Calculated properties

We ran r2SCAN+rVV10 on tetragonal AsLa5S4 [I4/mmm] and found that its mean Bader charge (La) is 1.60 e, its mean Bader charge (As) is -1.74 e and its mean Bader charge (S) is -1.56 e.

When Hf3V8W [P3m1] is calculated with r2SCAN, the energy of formation is 0.0 eV per atom.

When monoclinic Cl8CuNpTl2 [P2/m] is calculated with r2SCAN+rVV10, the distance to the next valence band of its spin is 0.00 eV.

We ran r2SCAN on rhombohedral Co3Cu2PdSe8 [R3m] and found that its electrons per atom (filled shells, Cu 3d) is 9.6, its band centre from the Fermi level (filled shells, Cu 3d) is -3.12 eV, its electrons per atom (filled shells, Co 3d) is 7.7, its band centre from the Fermi level (filled shells, Co 3d) is -1.86 eV, its electrons per atom (filled shells, Pd 4d) is 9.1 and its band centre from the Fermi level (filled shells, Pd 4d) is -2.98 eV.

When monoclinic BaK2Pb4 [C2/c] is calculated with r2SCAN, the states at the Fermi level per eV per atom of its element (Ba 5d) is 0.074, the states at the Fermi level per eV per atom of its element (Pb 6s) is 0.011 and the states at the Fermi level per eV per atom of its element (Pb 6p) is 0.10.

When monoclinic Ir2S5Sn [P2/m] is calculated with r2SCAN+rVV10, the elastic constant (C46) is -2.8 GPa.

When C14H10CdN6S2 [P-1] is calculated with r2SCAN+rVV10 shifted to the HSE06 gap, the refractive index at long wavelengths is 1.96, the electronic permittivity is 3.86, the refractive index at 589 nm is 2.10, the birefringence at long wavelengths is 0.596, the birefringence at 589 nm is 0.830 and the onset of direct absorption at 1 per μm is 2.88 eV.

When hexagonal BiRh2Te2 [P6_3/mmc] is calculated with r2SCAN+rVV10, the mean Bader charge (Bi) is 0.48 e, the mean Bader charge (Rh) is -0.35 e and the mean Bader charge (Te) is 0.11 e.

We ran r2SCAN+rVV10 on monoclinic C11H8N2 [Cc] and found that its mean Bader basin volume (C) is 10.2 Å³, its mean Bader basin volume (H) is 6.4 Å³ and its mean Bader basin volume (N) is 15.5 Å³.

We ran r2SCAN on tetragonal CCuO5Sr2 [I-42m] and found that its gap slope with pressure is 1.5 meV/GPa, its calculated gap slope with log volume is -0.14 eV, its calculated least direct gap slope with log volume is 1.70 eV, its log moment slope with log volume is 0.17 and its hydrostatic bulk modulus is 94.8 GPa.

We ran r2SCAN+U on rhombohedral La3NpO8Rb3 [R-3m] and found that its site moments (Np) is 2.63 μB.

When Y6SnSb2 [P-62m] is calculated with r2SCAN+rVV10, the net moment is 0.5 μB per atom.